DFT results

formula	space group	functional	result	measured
LiBa2AgSb2	P-6m2, #187	r2SCAN meta-GGA	density 5.492 g/cm³; mean distance to the nearest neighbour 3.095 Å; lattice constant a 4.884 Å; lattice constant c 9.264 Å; mean distance from the Sb site to its 3 nearest neighbours 2.820 Å	-
SrPdNi	Imma, #74	r2SCAN meta-GGA	density 7.591 g/cm³; mean distance to the nearest neighbour 2.799 Å; lattice constant a 5.230 Å; lattice constant b 5.592 Å; lattice constant c 7.562 Å; mean distance from the Pd site to its 6 nearest neighbours 2.725 Å	-
CoNi3Al8	Pm-3m	r2SCAN meta-GGA	density 4.188 g/cm³; mean distance to the nearest neighbour 2.426 Å; lattice constant a 5.633 Å; mean distance from Co to its 8 nearest neighbours 2.420 Å; mean distance from Ni to its 8 nearest neighbours 2.446 Å	-
Zn5SSe2Te2	I4mm, #107	r2SCAN meta-GGA	density 5.942 g/cm³; mean distance to the nearest neighbour 2.503 Å; lattice constant a 3.687 Å; lattice constant c 31.74 Å; mean distance from the Zn site to its 6 nearest neighbours 2.822 Å	-
Zr8TaW	P-1, #2	DFT (PBEsol)	density 8.693 g/cm³; mean distance to the nearest neighbour 2.836 Å; lattice constant a 5.757 Å; lattice constant b 5.759 Å; lattice constant c 6.952 Å; mean distance from W to its 8 nearest neighbours 2.834 Å	-
LaAlO3	R-3, #148	r2SCAN meta-GGA	density 5.696 g/cm³; mean distance to the nearest neighbour 1.998 Å; lattice constant a 5.300 Å; lattice constant c 15.38 Å; mean distance from the Al site to its 6 nearest neighbours 1.952 Å	LaAlO3 (perovskite, R-3c): density 6.532 g/cm³ (from unit-cell volume)
Al2Ga2AsSb3	Pmm2, #25	HSE06 hybrid DFT	density 4.783 g/cm³; mean distance to the nearest neighbour 2.572 Å; lattice constant a 4.272 Å; lattice constant b 8.553 Å; lattice constant c 6.021 Å; mean distance from Ga to its 4 nearest neighbours 2.614 Å	-
PbHg2ZnS4	R3m, #160	r2SCAN meta-GGA	density 6.353 g/cm³; mean distance to the nearest neighbour 2.518 Å; lattice constant a 4.096 Å; lattice constant c 43.29 Å; mean distance from the Pb site to its 4 nearest neighbours 2.836 Å	-
Cd3ZnO4	P-43m	r2SCAN meta-GGA	density 6.445 g/cm³; mean distance to the nearest neighbour 2.061 Å; lattice constant a 4.936 Å; mean distance from the O site to its 4 nearest neighbours 2.141 Å	-
TiVGeSi3	C2, #5	r2SCAN meta-GGA	density 5.176 g/cm³; mean distance to the nearest neighbour 2.509 Å; lattice constant a 4.724 Å; lattice constant b 8.196 Å; lattice constant c 4.847 Å; β of the conventional cell 119.0 °	-
Cu4Si2S4TeSe	Cm, #8	HSE06 hybrid DFT	density 4.518 g/cm³; mean distance to the nearest neighbour 2.233 Å; lattice constant a 6.726 Å; lattice constant b 11.21 Å; lattice constant c 6.724 Å; β of the conventional cell 110.7 °	-
SrCd4Se2S3	Immm, #71	r2SCAN meta-GGA	density 5.771 g/cm³; mean distance to the nearest neighbour 2.769 Å; lattice constant a 4.002 Å; lattice constant b 5.696 Å; lattice constant c 19.98 Å; mean distance from the Cd site to its 6 nearest neighbours 2.806 Å	-